Within all-electron r²SCAN ΔSCF on r²SCAN+rVV10 geometries, an N atom (bonded to 2 C) of gaseous 1,2,4-triazole (isolated molecule) is found to have a N 1s CLS relative to N coordinated to 3 H in an isolated NH₃ molecule of -0.51 eV.